With HSE06 hybrid DFT, we obtain for the V_Si-V_O associate in sinoite (Si₂N₂O) (charge -3, spin 1/2, about C1 symmetry, nucleus: N with 3 Si at 1.72 to 1.76 Å, 1.76 Å from the atom with the most spin) a N_p↑ − N_p↓ in the atom's PAW sphere of 0.055 electrons.

With HSE06 hybrid DFT, we obtain for the Cuᵢ-C_Si associate in quartz (SiO₂) (space group P3₂21) (charge +2, spin 1/2, about C1 symmetry, nucleus: O with 2 Si at 1.62 to 1.64 Å, 2.49 Å from the atom with the most spin) a N_p↑ − N_p↓ in the atom's PAW sphere of 0.006 electrons.

With HSE06 hybrid DFT, we obtain for the V_N-Mg_Si associate in β-Si₃N₄ (charge -2, spin 1/2, on the N site with 3 Si at a mean 1.73 Å, about Cs symmetry, nucleus: N with 3 Si at 1.72 to 1.77 Å, 3.59 Å from the atom with the most spin, mean of 2 alike) a N_p↑ − N_p↓ in the atom's PAW sphere of 0.008 electrons.

With HSE06 hybrid DFT, we obtain for the Si_Hf-C_O associate in monoclinic HfO₂ (space group P2₁/c) (charge +3, spin 1/2, on the O site with 3 Hf at a mean 2.08 Å, about C1 symmetry, nucleus: O with 1 Si at 1.75 Å and 3 Hf at 2.20 to 2.42 Å, 2.62 Å from the atom with the most spin) a N_p↑ − N_p↓ in the atom's PAW sphere of 0.012 electrons.

With HSE06 hybrid DFT, we obtain for the Oᵢ-Oᵢ associate in alpha-Al₂O₃ (charge +2, spin 1, about C1 symmetry, nucleus: O with 1 O at 1.31 Å and 1 Al at 1.80 Å, part of the defect, 2.67 Å from the atom with the most spin) a N_p↑ − N_p↓ in the atom's PAW sphere of 0.290 electrons.

Calculations on the N_O-Cu_Zn associate in wurtzite ZnO (space group P6₃mc) (charge 0, spin 1, about C1 symmetry, nucleus: O with 3 Zn at 1.97 to 1.98 Å and 1 Cu at 1.98 Å, 1.98 Å from the atom with the most spin) with HSE06 hybrid DFT yield a N_p↑ − N_p↓ in the atom's PAW sphere of 0.066 electrons.